Simulation summary

Compound & Symmetry & Theory & Calculated E_g [eV] \\
\hline
WTeSe & P63mc & hybrid DFT (HSE06) & 1.30 \\